Crystal; Symmetry; Case; Functional; Remark; Result
SnGeSe3; P21/c, No. 14; 2D form, number of layers: 1; rVV10; -; orientationally averaged effective hole mass (harmonic average) 0.713 m₀
(100) CsCdInP2 surface; C2/m, No. 12; film thickness 13.7 Å; MACE-MPA-0+D3(BJ) (machine-learned potential); -; γ_surf 0.4 J/m2
ZrNi4Cu; F-43m, No. 216; neutral copper on the zirconium site, 24-atom supercell, referenced to the pure elements; SevenNet-0 (machine-learned potential); -; energy of formation 3.0 eV
Heusler MnNi2Sb; Fm-3m; neutral Sb vacancy, 32-atom cell; PBEsol; -; "average outward displacement of the defect's nearest neighbors -0.205 Å; largest displacement of a host atom 0.205 Å"
Fe3Co2Ga; C2/m, No. 12; -; r²SCAN; -; net magnetic moment μ 2.0 μB per atom
(010) Mn6Rh5Pd surface; Cmmm, No. 65; film thickness 6.4 Å; r²SCAN; -; net magnetic moment μ 2.3 μB per atom
Co2Ni3Si10; I4/mmm, No. 139; -; MS1; -; N(E) within ~0.4 eV of E_F 0.162 states/eV per atom
KAs2; C2/m, No. 12; barium substituting for potassium, 1 out of 12; PBEsol; -; theoretical highest occupied to lowest unoccupied eigenvalue gap 0.000 eV
SnGe; Pmma; (001) surface, 6.2 Å film, hydrogen-capped; PBEsol; -; valence band maximum below the vacuum level 4.9 eV
MgPd2Ga; P63/mmc, No. 194; aluminum substituting for gallium, 1 out of 8; PET-OMAD-S (machine-learned potential); -; ΔE_sub -0.2 eV
Pt2Cu; I41/amd, No. 141; -; EAM (force field); -; cell volume per atom 15 Å3/atom
Pt5PdZn4; P4/mmm, No. 123; -; PBEsol; without LO-TO splitting; highest-frequency Γ mode without LO–TO splitting 223 cm^-1
zinc-blende InP; F-43m; Ta substituting for In, 1 in 16; r²SCAN; -; ΔE_sub 1.4 eV
W4Mo2C3; Cm, No. 8; neutral molybdenum on the tungsten site (site 3 of 3), 27-site supercell; MS-PBEl; -; N(E) within ~0.4 eV of E_F 0.568 states/eV per atom
Mg2TeO5; C2/c, No. 15; -; PBEsol; -; E_f -2.0 eV per atom
(100) CaZn2GaAl surface; Imm2, No. 44; film thickness 12.2 Å; MACE-MPA-0 (machine-learned potential); -; γ_surf 0.9 J/m2